Simulation summary

monoclinic Ga2O3, N interstitial (N_i), total magnetic moment 1 μB for q = 0 and 0 μB for q = -1, metastable configuration at q = -1 by DD-r2SCAN (remark: such values missed their lab check) => vertical photoionization energy for electron emission from charge state -1 2.39 eV
polar Pca2₁ phase of Hf0.5Zr0.5O2 with 3.12 cat.% Mg and compensating vacancies on 1.56% of O sites, Zr16Hf15MgO63 SQS (one configuration), (001) film strained biaxially by 0%, collective polarization reversal, o-t-o path by DFT-LDA (remark: the same calculation in r2SCAN+rVV10 missed its lab check; real films switch at far lower fields) => intrinsic switching field from the maximum slope of the energy path, forward 10.8 MV/cm, backward-switching intrinsic Ec, from the steepest gradient of the energy–polarization path 9.8 MV/cm
amorphous Al2O3 surface with OH at an areal density of 7.2 nm⁻², Cl atom (bonded to Al; accepting an H bond from O; one of 3 alike) of intact adsorbed AlCl3, adsorbate coverage of 0.90 per nm² by r2SCAN ΔSCF on r2SCAN+rVV10 geometries (remark: not checked against measurements; one small patch, and a learned potential made the glass; the surface is metastable, as it has a lower form; a bond of the surface opens) => chemical shift ΔEb of the chlorine 2p3/2 binding energy relative to chlorine bonded to aluminum in AlCl3 vapour -2.18 eV, Cl 2p3/2 BE shift, initial-state part (reference: Cl bonded to Al in gas-phase AlCl3) -1.36 eV, final-state effect on the Cl 2p3/2 core-electron binding energy shift from Cl bonded to Al in gaseous AlCl3 -0.82 eV
C11b WSi2 grain boundary (asymmetric, 70°, planes (1 -1 0)/(5 -1 -12)) by LAK + Landauer transport (remark: the same calculation in r2SCAN missed its lab check on pure metals' clean boundaries; sensitive to the cell, as the crystal has few channels) => specific resistance 12.8 fΩ m², 1 − T̄ for electrons incident from the (1 -1 0) grain (T̄ = mean transmission probability) 61.0 %, 1 − T̄ for electrons incident from the (5 -1 -12) grain (T̄ = mean transmission probability) 66.5 %, Landauer conductance divided by cross-sectional area 0.04985 ×10¹⁵ S/m²
a-SiO2 slab with 4.1 surface OH per nm², reaction Ru(tmm)(CO)3 → Ru(tmm)(CO)2* + CO (Ru(tmm)(CO)3 = tricarbonyl(trimethylenemethane)ruthenium), in-plane cell area 1.45 nm², pressure of the gas 10 Pa by transition-state theory on HSE06-D3(BJ)//r2SCAN+rVV10 (remark: r2SCAN+rVV10 missed its lab check on sticking probabilities; one patch of a glass that a learned potential made; the adsorbed and transition states count from slightly different forms of the surface; the saddle may be that of another motion; the slab has a lower form; with estimated vibrations) => log k (base 10, k in s⁻¹) for the surface reaction from the adsorbed state at 250 °C -5.5
bare RuAl(110), surface Al atom (bonded to 6 Ru and 3 Al, and to 2 C and W of the adsorbate; 0.1 Å below the adsorbate-free surface's top heavy atom) beside intact adsorbed W(CO)6, coverage 1.00 per nm² by r2SCAN+rVV10 (remark: at best metastable, as a reacted form is lower) => aluminum–tungsten bond distance to the adsorbate 2.86 Å
oxygen interstitial defect in amorphous In-Ga-Zn oxide of metal composition In:Ga:Zn = 1:3:6, at a site where it rests at charge 0 as a peroxide ion, with O bonded to Ga at 1.95 Å, Zn at 2.00 Å, Zn at 2.23 Å, and O bonded to In at 2.31 Å, In at 2.36 Å, Fermi level at the conduction band minimum, against ½O2 by DD-PBE0 (remark: a learned potential made the glass; not checked against measurements, and a related check on crystals missed; a single hole may be bound too weakly; one site in one model) => formation energy in charge state -1 -0.04 eV
SrPd2Bi2 (P4/nmm), r2SCAN structure by r2SCAN meta-GGA (remark: without dispersion, so weakly bound layers or chains may lie too far apart) => resistivity–mean free path product for transport along a, constant-λ approximation 15.0 ×10⁻¹⁶ Ω m², resistivity–mean free path product for transport along c, constant-λ approximation 49.0 ×10⁻¹⁶ Ω m², resistivity scaling figure of merit ρλ (constant-λ approximation, from orientation-averaged σ) 19.6 ×10⁻¹⁶ Ω m²
R-type MoSi2N4 bilayer with AbBcBbA BcCaCcB stacking, stacking written from the bottom layer up, anion sites capitalized, field-effect doping with two symmetric gates, 300 K electronic temperature, no relaxation upon doping by rev-vdW-DF2 with spin-orbit coupling (remark: not checked against measurements; rough if the carriers fill a light pocket) => EF relative to the VBM (ps = 3×10¹³ cm⁻²) -52 meV, EF relative to the VBM (ps = 1×10¹³ cm⁻²) -3 meV, EF relative to the VBM (ps = 0.3×10¹³ cm⁻²) 36 meV, Fermi level (CBM set to zero) when doped with 0.3×10¹³ electrons per square centimetre -25 meV, Fermi level (CBM set to zero) when doped with 1×10¹³ electrons per square centimetre 7 meV, Fermi level (CBM set to zero) when doped with 3×10¹³ electrons per square centimetre 44 meV
cubic diamond (C), W interstitial (W_i) by r2SCAN with HSE06 band edges (remark: a lower state may be missing; not converged with the cell's size; such peaks were too low in GaN) => PL band maximum ħω_max for radiative capture of a CBM electron in charge state +1 3.81 eV
pristine Rh(111), surface Rh atom (bonded to H and 9 Rh, and to P of the adsorbate; 0.1 Å above the adsorbate-free surface's top heavy atom; one of 2 alike) beside reacted PH3 (split into HP (on Rh) and 2 × H (on Rh)), adsorbate coverage of 1.01 per nm² by PBEsol ΔSCF on r2SCAN+rVV10 geometries (remark: its lab check passed, but had no case like this; other products may be lower) => BE(Rh 3d5/2) relative to the Fermi edge with single-line experimental calibration 307.11 eV, Rh 3d5/2 binding energy shift relative to the substrate peak -0.11 eV
bare Pt(111), MoOF4 adsorbed, 1.07 nm² cell, gas at 10 Pa by transition-state theory on rev-vdW-DF2//r2SCAN+rVV10 (remark: this method missed its lab check on desorption; its electronic state is in doubt) => log10(equilibrium coverage) of the molecularly adsorbed species at 250 °C, as a fraction of sites and with reactions neglected -9.0
O-vacancy defect in amorphous InGaZnO4, 168-atom supercell, sample 6, EF at the CBM, referenced to ½O2 by DD-PBE0 (remark: a learned potential made the glass; not checked against measurements) => ΔEf of the most stable configuration among the sites, q = +2 3.06 eV, ΔEf of the most stable configuration among the sites, q = 0 2.78 eV
aqueous cleavage of the Si-F bond of Si(OSiH3)3-F (a cluster model of fluorinated SiO2) by water, associative route in pure H₂O, 3 explicit waters in addition to the reactants by r2SCAN-D4/SMD//B3LYP-D4 (remark: this method missed its lab check) => G(reactant complex) − G(separated reactants) at 25 °C 20.3 kJ mol⁻¹, relative Gibbs energy of TS1 (Si-O formation, 25 °C, separated reactants taken as zero) 45.2 kJ mol⁻¹, Gibbs free energy of the first intermediate (adduct) relative to the separated reactants at 25 °C 36.0 kJ mol⁻¹, ΔG(TS2, 3 H transfers) vs. separated reactants at 25 °C 44.8 kJ mol⁻¹, ΔG(IM2) relative to isolated reactants (adduct, T = 25 °C) 46.5 kJ mol⁻¹, Gibbs energy of the third reaction intermediate (adduct) minus the summed Gibbs energies of the individual reactants at 25 °C 50.5 kJ mol⁻¹
gas-phase dissociative ionization e⁻ + ZrMeCl3 → ZrCl3 + CH3⁺ + 2 e⁻ by ωB97M-V//ωB97X-D3(BJ) (remark: not checked against measurements) => minimum energy thermochemically required for the reaction at 0 K 12.73 eV
β-Ga2O3 (space group C2/m) doped with 1.6×10²¹ cm⁻³ H (2.78% substitution on the O sublattice), uncharged dopants in a regular array, each next to 3 gallium atoms (1 in tetrahedral positions), r2SCAN lattice as before doping, mirror-only site symmetry, SOC ignored by r2SCAN meta-GGA (remark: not checked against measurements; another form is close in energy, and other methods may prefer it) => Fermi energy referenced to the CBM (RBA, dopant-free host, same electron density) 1.358 eV, electronic density of states at EF from the undoped band structure, rigidly filled with the same number of conduction electrons 2.3e+21 per eV per cm³
substitutional N on the O site in amorphous Ga-Zn-O (Ga:Zn = 2:1), at an O site with original Ga–O bond lengths of 1.84, 1.86 and 1.87 Å by r2SCAN meta-GGA (remark: a learned potential made the glass; not checked against measurements, and a related check on crystals missed; a single hole may be bound too weakly; one site in one model) => effective two-electron correlation energy (U_eff) 0.13 eV
the transition state of the gas-phase reaction Al(CH3CH(CH3)O)(CH3)2 + SiH(NH2)3 → AlH(CH3)2 + Si(NH2)3(OCH(CH3)2), singlet path; second reactant: a molecular model of a hydride on nitride; surface modeled: silicon nitride by ωB97X-D3(BJ) => d(Si–O) of the forming bond 1.81 Å, Si–O Mayer bond order (forming bond) 0.67
amorphous In-Ga-Zn oxide (In:Ga:Zn = 2:1:1), O atom (bonded to 1 In and 2 Ga; 3.96 Å from the defect) at interstitial H (charge -1; as H on metal; nearest metals Ga at 1.5 Å, In at 2.3 Å, In at 2.9 Å, In at 3.1 Å and In at 3.3 Å) by LAK on r2SCAN geometries (remark: such values missed their lab check; a learned potential made the glass; usually not the lowest form at this charge; includes a lasting rearrangement of the glass) => ¹⁷O quadrupolar coupling constant C_Q 3.74 MHz
NH at an selenium site in freestanding monolayer 2H-WSe2 by HSE06 hybrid DFT (remark: such sites, shapes and spins missed their lab check) => total spin magnetisation (q = 0) 0.0 μ_B
orthorhombic Pca2₁ Hf0.5Zr0.5O2, Hf16Zr16O64 SQS (one configuration), (111) film strained biaxially by +3%, collective polarization reversal, o-t-o path by HSE06 on r2SCAN+rVV10 geometries (remark: not checked against measurements; the tetragonal structure is no minimum here, so the path may pass by others) => polarization reversal barrier 32.1 meV per formula unit
Si(001)-(2×1), bare except at the reaction site, reaction SiH3* → SiH2* + H* (decomposition of an adsorbed fragment; the group's H moves to a surface Si atom that is three or more bonds from its site, and its Si atom bonds to a surface Ge atom that is bonded to its site) at the two atoms of one dimer (Si-SiH3 and Ge-H), 2.36 nm² supercell by r2SCAN+rVV10 (remark: a bare dimer is flat rather than buckled in some state; a structure isn't fully relaxed; its electronic state is in doubt) => zero-point energy difference between transition state and initial state -0.05 eV
CoSi (#198), migration of the C interstitial, CH4 and H2 partial pressures of 1 bar each, dilute-solution approximation, compound formation neglected by RPBE + harmonic transition-state theory on rescaled r2SCAN geometries and vibrations (remark: not checked against measurements) => log10 permeability in atoms/(m·s) at 100 °C -47.8, log10 permeability in atoms/(m·s) at 400 °C -14.2, log10 permeability in atoms/(m·s) at 800 °C 1.6
monoclinic P21/c Hf0.5Zr0.5O2 doped with 6.25% Ti on the cation sites, in-plane cell vectors of the polar phase's (111) plane scaled by 0% biaxial strain, own orientation of lowest energy, one special quasi-random Hf15Zr15Ti2O64 cell by r2SCAN+rVV10 (remark: the monoclinic phase is strongly distorted) => density 7.663 g/cm³, effective polar phonon frequency ω_eff 286 1/cm